Simulation summary

At the GGA-PBEsol level, Ru3VNb2Si3 (No. 38) shows a density of 8.173 g/cm^3, a mean NN distance of 2.474 angstrom, a lattice parameter a of 3.684 angstrom, a lattice parameter b of 10.85 angstrom, a cell parameter along the c axis of 6.344 angstrom and an average Nb-site bond length (11 nearest neighbors) of 2.789 angstrom.